Calculations on the cementite-type Pd3P (021) surface with r²SCAN yield a specific surface energy of 1.32 J/m^2.
Calculations on the (311) surface of InS (Fm-3m) with r2SCAN+rVV10 (remark: perhaps lowered by a distortion) yield a specific surface energy of 0.23 J/m^2.
Calculations on the Ru4Be3Si (100) surface (P4/mmm, no. 123) with r²SCAN yield a specific surface energy of 2.46 J/m^2.
Calculations on the MgZnBe6O8 (100) surface (I-4m2, no. 119) with r²SCAN yield a specific surface energy of 1.51 J/m^2.
With r²SCAN, we obtain for the Ir4Be3Si (110) surface (I4/mmm, no. 139) a specific surface energy of 2.81 J/m^2.
Calculations on the (101) surface of ZnGa2GeP4 (P-42m) with r²SCAN yield a specific surface energy of 1.06 J/m^2.
With r²SCAN, we obtain for the Rh3InSn (0001) surface (R-3m, no. 166) a specific surface energy of 1.23 J/m^2.
With r²SCAN, we obtain for the (101) surface of PdInSn (Fmmm) a specific surface energy of 0.74 J/m^2.